Crystal  Method  Interface energy E_int [J m-2]
Li/AlP (001)  r2SCAN meta-GGA  -1.59
Ta₅B₆/diamond (111)  r2SCAN meta-GGA  3.09
Tm on β-Ga2O3(100)  r2SCAN meta-GGA  -7.24
PtGa₂/InP (110)  r2SCAN meta-GGA  0.73